First-principles data

crystal; space group; system; functional; longitudinal speed of sound in a polycrystal [km/s]; transverse speed of sound in a polycrystal [km/s]; elastic Debye temperature [K]
AlNiNbTa; F-43m, No. 216; at the lattice parameters of TaMoNiAl; PET-OMat-S (machine-learned potential); 4.767; 1.730; 237.7